Task: estimate the GFN1-xTB (tight binding) result for SnSi4C5 (R3m, No. 160) (uniaxial strain ε = -0.8% along [1-100]).
Answer: calculated energy gap 2.1 eV

Q: What does SevenNet-0 (machine-learned potential) give for B2 TiCo (Pm-3m)?
A: The volume is 13 Å3/atom.

Q: What does PET-OMAD-S (machine-learned potential) give for Zr2MoN3 (P-3m1, No. 164) (ε_biax = -1% in the (0001) plane)?
A: The total energy per atom referenced to zero strain is 2.986 meV/atom and the direction-averaged in-plane stress σ_ip (positive for tension) is -3.978 GPa.

Task: estimate the GGA-PBEsol result for LaRu3Si2 (P6/mmm) (on the lattice of ThRu3Si2).
Answer: mean nearest-neighbour (NN) spacing 2.545 Å and average distance from the La site to its 20 nearest neighbors 3.312 Å

Task: estimate the GGA-PBE result for Zn2Sc2AlGaO8 (Pm, No. 6) (remark: doubtful: it includes the strain energy of another functional's geometry).
Answer: formation energy from the elements -2.5 eV/atom

Task: estimate the r2SCAN meta-GGA result for TiSnSe4 (P3m1, No. 156) (P3m1 configuration, 50% heteroatomic pairs).
Answer: calculated energy gap 0.0 eV

Q: What does GFN1-xTB (tight binding) give for SnSi11 (Pmm2)?
A: The volume is 23 Å3/atom.

Q: What does PBE0@PBE give for Zn2SnSiO6 (R3, No. 146) (ε_biax = +1.2% in the (0001) plane)?
A: The calculated E_g (direct) is 4.981 eV.

Q: What does SevenNet-0 (machine-learned potential) give for TaSnW2S8 (Pmm2, No. 25) (remark: doubtful: it includes the strain energy of another functional's geometry)?
A: The formation energy from the elements is -0.7 eV/atom.

Q: What does PET-OMAD-S (machine-learned potential) give for TaTi3Si4 (Pmmm) (-1.6% uniaxial strain along [100])?
A: The volume is 15 Å3/atom.

Q: What does GGA-PBEsol give for Hf2VN3 (I4/mmm, No. 139)?
A: The spin polarization around the Fermi energy is 27.12 % and the maximum spin magnetic moment on a single atom is 0.723 Bohr magnetons.

Task: estimate the GGA-PBE result for MnP-type IrSi (Pnma, No. 62) (+4.5% [100]/[010] shear strain).
Answer: N(E) within ~0.2 eV of E_F 0.398 states/eV per atom, total energy per atom referenced to zero strain 8.513 meV/atom and stress in shear 4.122 GPa

Task: estimate the MACE-MPA-0+D3(BJ) (machine-learned potential) result for Ga4Al4N7P (Cm) (+2.4% biaxial strain in the (010) plane).
Answer: volume 12 Å3/atom

Q: What does GGA-PBE give for CrTaC2 (R-3m, No. 166) (in the ferromagnetic phase)?
A: The N(E) within ~0.4 eV of E_F is 0.520 states/eV per atom, the spin polarization around the Fermi energy is 33.46 % and the maximum spin magnetic moment on a single atom is 1.819 Bohr magnetons.

Task: estimate the DFT-LDA result for GaBSb2 (P-6m2, No. 187).
Answer: volume 26 Å3/atom

Q: What does r2SCAN meta-GGA give for AuCu3-type ScIn3 (Pm-3m, No. 221) (ε_biax = -1% in the (111) plane) (remark: doubtful)?
A: The N(E) within ~0.2 eV of E_F is 0.478 states/eV per atom and the Fermi-surface average of v_F is 6.035 10⁵ m/s.